Computed values

Calculations on Mg3Sc3Au2 (P-62m, hexagonal) (on the lattice of Mg3Sc3Rh2) with r2SCAN+rVV10 yield a density of states within about 0.2 eV of the Fermi level of 0.721 states/eV per atom. With r2SCAN-L, we obtain for BaAg2AlSn (Imm2, orthorhombic) a density of states within about 0.2 eV of the Fermi level of 0.420 states/eV per atom. With r²SCAN, we obtain for Ni2C (I4/mcm, tetragonal) a density of states within about 0.2 eV of the Fermi level of 0.356 states/eV per atom. With HSE06, we obtain for Y2Ir2In (Immm, orthorhombic) (+1.5% biaxial strain in the (100) plane) a density of states within about 0.2 eV of the Fermi level of 0.450 states/eV per atom, an energy relative to the unstrained cell of 4.610 meV/atom and a mean in-plane stress, positive in tension of 2.284 GPa. Calculations on BaGa2H2 (P-3m1, trigonal) with mBEEF yield a density of states within about 0.2 eV of the Fermi level of 0.048 states/eV per atom. With LAK, we obtain for SrAg2P2 (I4/mmm, tetragonal) a density of states within about 0.2 eV of the Fermi level of 0.249 states/eV per atom. Calculations on HfCoZn (Cmcm) with r2SCAN+rVV10 yield a density of states within about 0.2 eV of the Fermi level of 0.487 states/eV per atom. Calculations on Cu5As (Cmmm, orthorhombic) with r²SCAN yield a density of states within about 0.2 eV of the Fermi level of 0.299 states/eV per atom, a shear modulus (Hill average) of 45.09 GPa, a Young's modulus (Hill average) of 122.5 GPa, a Poisson's ratio (Hill average) of 0.358, a longitudinal speed of sound in a polycrystal of 4.802 km/s and a transverse speed of sound in a polycrystal of 2.258 km/s. Calculations on Pt3Al (Pm-3m) (-3.6% biaxial strain in the (001) plane, other dimensions held) with WC yield a density of states within about 0.2 eV of the Fermi level of 0.593 states/eV per atom and a mean Fermi velocity of 4.094 10⁵ m/s. Calculations on WPt2Cu (P4/mmm, tetragonal) with WC yield a density of states within about 0.2 eV of the Fermi level of 0.466 states/eV per atom and a mean Fermi velocity of 5.438 10⁵ m/s. Calculations on MgTiNi2 (Fm-3m, cubic) with SCAN yield a density of states within about 0.2 eV of the Fermi level of 0.731 states/eV per atom and a mean Fermi velocity of 4.210 10⁵ m/s. With r²SCAN, we obtain for SrAgZnSi2 (I-4m2, tetragonal) a density of states within about 0.2 eV of the Fermi level of 0.220 states/eV per atom, a Drude plasma energy (mean over directions) of 4.789 eV, a Drude plasma energy (in the basal plane) of 4.956 eV, a Drude plasma energy (along c) of 4.435 eV, a resistivity times mean free path, ρλ (mean over directions) of 19.21 10⁻¹⁶ Ω m² and a resistivity times mean free path, ρλ (in the basal plane) of 18.62 10⁻¹⁶ Ω m².